DFT results

Si: silicon with 1 As and 1 B added, and 3 Si removed, structure 6da078 by PBEsol → energy change from the start -0.24 eV
HfO2: monoclinic HfO2 with 1 N and 1 Si added, and 1 O removed, in charge state +2, structure 81e163 by PBEsol → energy change from the start -1.24 eV